First-principles data

HSE06 run on SiO2/4H-SiC structure with polar interfaces, Si atom (bonded to 4 C at 1.88 to 1.89 Å; 6.4 Å into the 4H-SiC from the interface at the C face (000-1) of 4H-SiC) in a stack (remark: one small model of the interface) finished: ground-state IAO charge of Si = 1.06 e